Q: What does a collision-limit estimate on ωB97M-V//PBE0-D3(BJ) give for the gas-phase reaction Ge(guan)2 → Ge(guan) + guan (guan: N,N'-diisopropyl-2-dimethylamidoguanidinato) (remark: not checked against measurements)?
A: The common logarithm of an upper bound on the high-pressure-limit rate constant in s⁻¹ at 200 °C is -10.8, the common logarithm of an upper bound on the high-pressure-limit rate constant in s⁻¹ at 300 °C is -5.2 and the common logarithm of an upper bound on the high-pressure-limit rate constant in s⁻¹ at 400 °C is -1.2.

Q: What does transition-state theory on r2SCAN+rVV10 give for the reaction Si-C + H2 → Si-H + H-C of one molecule with one Si-C bond in OSG network (SiCOH) of composition Si32C16O48H32 whose bridging units are 25% CH2 (attack on Si bonded to 2 O and 2 C, cleaving one typical 1.88 Å bond to C that carries 2 H and 2 Si, at 107°, 108° and 118° to that bond) (remark: not checked against measurements; the glass is a bond-switching model; other bonds change too; may be several orders of magnitude too high; no tunnelling or back reaction)?
A: The lg k at 25 °C (rate constant k in s⁻¹, reactant molecule already beside the bond) is -41.8 and the log10 of the reaction rate per bond in s⁻¹ at 25 °C, in equilibrium with the gas at 1 bar is -43.9.

Q: What does LC-ωPBE-D3(BJ)/SMD//B3LYP-D4 give for HF attack on a GeF3-SnH3 cluster representing GeSn with Ge–Sn bond rupture in aqueous medium (plus 3 explicit H2O, etchant conc. 1 M, proceeding associatively) (remark: this method missed its lab check; in ωB97M-V/SMD it lies below a neighboring minimum, so is no barrier from that side)?
A: The Gibbs free energy of the fourth transition state (H transfer) relative to the separated reactants at 25 °C is 183.4 kJ mol⁻¹ and the Gibbs energy of the hydrogen-transfer transition state TS5 referenced to infinitely separated reactants at 25 °C is 170.5 kJ mol⁻¹.

Q: What does DFT-r2SCAN give for a Ga atom (bonded to 4 O; 2.70 Å from the defect) at interstitial H (charge -1; as H on metal; nearest metals In at 1.8 Å, Ga at 2.7 Å, Ga at 2.7 Å, Zn at 2.8 Å and Zn at 2.9 Å) in amorphous In-Ga-Zn oxide (In:Ga:Zn = 1:3:2) (remark: not checked against measurements; a learned potential made the glass; usually not the lowest form at this charge; without the cell's charged background, about 0.2 eV higher per unit of positive charge; with the core hole its sign may differ)?
A: The initial-state Ga 1s binding energy relative to the average for gallium in the defect-free film is -0.28 eV and the initial-state ΔBE(Ga 1s) vs. the same atom without the defect is -0.10 eV.